First-principles data

Within HSE06 on r2SCAN+rVV10 geometries, polar Pca2₁ Hf0.5Zr0.5O2 with cation-site fractions of 6.25% Sr and 6.25% W (stress-free, single Hf14Zr14Sr2W2O64 special quasirandom structure, lowest-barrier path found without constraints for polarization reversal in 32 formula units) is found to have a theoretical band gap (at the transition state) of 4.1 eV.

Within HSE06 on r2SCAN+rVV10 geometries, wurtzite AlN doped with Zr (6.25% of cation sites), charge-compensated by cation vacancies (2.08% of cation sites) ((0001) thin film, -1% epitaxial strain, one Al44Zr3N48 SQS supercell, lowest unconstrained path found for ferroelectric switching of 48 f.u.) is found to have a theoretical band gap (at the transition state) of 3.5 eV.

Within optB86b-vdW, a bilayer of ZrSSe (S-Zr-Se from the bottom) on SnSe2 in AbC AbC stacking (sites lettered from the bottom, anions in capitals, strained to a common lattice) (remark: not checked against measurements) is found to have a theoretical band gap of 0.5 eV.

Within HSE06 on r2SCAN+rVV10 geometries, wurtzite GaN containing 16.7 at.% indium relative to total cations ((0001) film, -3% biaxial strain, Ga40In8N48 SQS cell, homogeneous polarization switching via the h-BN-like structure) is found to have a theoretical band gap (at the transition state) of 2.3 eV.

a monolayer of GaS atop a polar Ga2Te3 monolayer isostructural with α-In2Se3 (2×2 overlayer on a (√3×√3)R30° polar substrate strained to fit, octahedral side up, substrate P↓ (away from GaS)) was studied in rev-vdW-DF2 with spin-orbit coupling (remark: not checked against measurements; rough, as the gap is nearly or fully closed), where its theoretical band gap equals 0.1 eV.

rock salt GaN with Li on 2.08% of the cation sites and Ti on 4.17% of the cation sites (stress-free, one quasi-random Ga45Ti2LiN48 cell) was studied in PBEsol (remark: the same calculation in HSE06 missed its lab check), where its theoretical band gap (counting any defect levels) equals 0.6 eV.

Hf0.5Zr0.5O2 + 3.12 at.% Sr + 3.12 at.% W (cation basis), orthorhombic Pbca, antipolar (zero stress, one Hf15Zr15SrWO64 special quasirandom structure (SQS)) was studied in PBEsol (remark: not checked against measurements), where its theoretical band gap (counting any defect levels) equals 2.4 eV.

polar orthorhombic (Pca21) ZrO2 with Mg on 3.12% of the cation sites and Nb on 6.25% of the cation sites (stress-free, one quasi-random Zr29Nb2MgO64 cell) was studied in HSE06 on r2SCAN+rVV10 geometries (remark: not checked against measurements), where its theoretical band gap (counting any defect levels) equals 4.6 eV.

Within HSE06 on r2SCAN+rVV10 geometries, monoclinic (P21/c) ZrO2 with Tb on 6.25% of the cation sites and compensating vacancies on 1.56% of the O sites (stress-free, one quasi-random Zr30Tb2O63 cell) (remark: not checked against measurements; 4f levels left out) is found to have a theoretical band gap (counting any defect levels) of 5.2 eV.

Within HSE06 on r2SCAN+rVV10 geometries, polar o-Hf0.5Zr0.5O2 with 6.25% of the cations replaced by Tb and 1.56% of the O sites left vacant as compensation (zero stress, one Hf15Zr15Tb2O63 special quasirandom structure (SQS)) (remark: not checked against measurements; 4f levels left out) is found to have a theoretical band gap (counting any defect levels) of 4.9 eV.

SrTiO3 (perovskite, 8 f.u. cell, 1 Na in place of Sr, 1 Nb in place of Ti) (one quasirandom arrangement, vanishing stress tensor, sp. gr. Cm) was studied in r2SCAN+rVV10 (remark: not checked against measurements), where its theoretical band gap equals 2.3 eV.

wurtzite Al0.75Sc0.25N with As on 4.17% of the anion sites (stress-free, one quasi-random Al36Sc12N46As2 cell) was studied in HSE06 on r2SCAN+rVV10 geometries (remark: this method missed its lab check), where its theoretical band gap (counting any defect levels) equals 3.6 eV.

Within HSE06 on r2SCAN+rVV10 geometries, polar Pca2₁ ZrO2 with cation-site fractions of 3.12% Ca and 3.12% W (zero pressure, single Zr30CaWO64 SQS realization, uniform (no nucleation or domain walls) switching via Pbcm with through-plane O displacement past the cations) is found to have a theoretical band gap (at the transition state) of 3.9 eV.

polar o-Hf0.25Zr0.75O2 with 3.12% of the cations replaced by Mg and 1.56% of the O sites left vacant as compensation (zero stress, one Zr24Hf7MgO63 special quasirandom structure (SQS)) was studied in HSE06 on r2SCAN+rVV10 geometries (remark: not checked against measurements), where its theoretical band gap (counting any defect levels) equals 5.2 eV.

Within HSE06 on r2SCAN+rVV10 geometries, a (001) superlattice of rock-salt MgO and BeO (2 and 1 cation planes in turn, stress-free, space group Cm) (remark: not checked against measurements; the rock-salt cell is probably only metastable; functionals give different forms of the rock-salt cell) is found to have a theoretical band gap of 6.2 eV.

Within HSE06 on r2SCAN+rVV10 geometries, polar Pca2₁ ZrO2 with cation-site fractions of 9.38% Y and 9.38% V (fully relaxed, one Zr26Y3V3O64 SQS, uniform switching through the tetragonal P4_2/nmc structure) (remark: the polar phase is strongly distorted) is found to have a theoretical band gap (at the transition state) of 3.7 eV.